First-principles data

According to MACE-MPA-0 (machine-learned potential), theta-tantalum(III) nitride (P-6m2, No. 187) (biaxially strained by -2% in the (0001) plane) (remark: without LO-TO splitting) has a highest Γ-point phonon frequency of 487 cm-1.
In experiments on unstrained Nb2O5 (phase not stated), the electron mass is 3 m_e (density-of-states). According to optB88-vdW, diniobium pentoxide (Nb2O5) (P21/m, No. 11) (-2.4% [100] uniaxial strain) (remark: doubtful) has a conduction-band effective mass of 1.04 mₑ.
According to MACE-MPA-0 (machine-learned potential), ScBa2NbO6 (P4/mmm, No. 123) (biaxially strained by +0.8% in the (001) plane) has an E(ε) − E(0) of 1.737 meV per atom and a mean in-plane stress σ_∥ (positive = tensile) of 2.352 GPa.
According to PBE+D3, B1 indium mononitride (rock-salt (B1) input geometry) has an average DOS within approximately ±0.4 eV of the Fermi level of 0.043 states/eV per atom.
At the PET-OMat-S (machine-learned potential) level, Ti3Ir3GeSi2 (P-62m, No. 189) shows a bulk modulus B_0 of 200 GPa.
According to PBE+D3(BJ), Ga2Al2P3As (Pm, No. 6) (+3.6% biaxial strain in (100), no Poisson relaxation) has a conduction-band effective mass of 0.10 mₑ.
According to HSE06@PBE, hafnium zirconate (HfZrO4) (P-4m2, No. 115) (+1% [110] uniaxial strain) has a calculated minimum direct energy gap of 6.319 eV.
At the AM05 level, cubic pyrochlore lead pyrotantalate (pressure: 12 GPa) shows a conduction-band effective mass of 0.92 mₑ.